DFT results

formula & space group & theory & volume [Å³/atom] \\
\hline
Ir$_3$Si$_4$ & #62 & r²SCAN & 14.5 \\